We ran r²SCAN on r²SCAN+rVV10 geometries on a surface Cu atom (bonded to 9 Cu, and to C and Al of the adsorbate; 0.3 Å above the adsorbate-free surface's top heavy atom) beside intact adsorbed AlEt3 on bare Cu(111) (coverage 1.14 per nm²) and found that its Bader charge on Cu in the ground state is 0.02 e and its Bader charge on Cu in the core-hole state, including the charge of the hole is 0.56 e.